At the optB88-vdW level, NiAg5In4 [C2/m] ((001) biaxial strain, ε = -1.2%) shows a DOS within ~0.2 eV of EF of 0.426 states/eV per atom.

At the BEEF-vdW level, Ag6InGe [Fmmm] shows a DOS within ~0.2 eV of EF of 0.301 states/eV per atom.